First-principles data

Within LAK on r²SCAN geometries, an O atom (bonded to 1 In and 2 Ga; 3.03 Å from the defect) at an O vacancy (charge +2; the missing O was bonded to 1 In and 2 Ga; nearest metals In at 2.2 Å, Ga at 2.4 Å, Ga at 2.8 Å, In at 2.9 Å and In at 3.4 Å) in amorphous In-Ga-O with In:Ga = 1:1 (remark: such values missed their lab check; a learned potential made the glass; includes a lasting rearrangement of the glass) is found to have a ¹⁷O NMR quadrupolar coupling parameter C_Q of 4.07 MHz.

the reactant complex of the gas-phase abstraction Ru(CH3)Cp(CO)2 + Cl → Ru(CH2)Cp(CO)2 + HCl (total electron spin 1/2) was studied in ωB97X-D3(BJ), where its d(C–H) for the bond broken by the reaction equals 1.10 Å, its Mayer bond order of the reaction's scissile C–H bond equals 0.95, its Cl–H distance (bond formed in the reaction) equals 2.75 Å and its Mayer bond order of the Cl–H bond formed in the reaction equals 0.00.